DFT results

rhombohedral LiNbO3 (space group R3c, #161), biaxially strained by +2% in the (0001) plane, cell otherwise fixed / HSE06+BSE / lowest direct exciton binding energy: 0.727 eV / energy of the first bright exciton: 4.473 eV / index of refraction at 589 nm (excitons included): 2.349 [observed: unstrained LiNbO3 (R3c): refractive index 2.23]
tetragonal RbNaCaH4 (space group I4mm, #107) / G0W0+BSE / lowest direct exciton binding energy: 1.216 eV / energy of the first bright exciton: 4.858 eV / index of refraction at 589 nm (excitons included): 1.737